Calculations on MgHg2Zn2S5 (space group R3m) with mBJ yield a calculated smallest direct gap of 1.837 eV.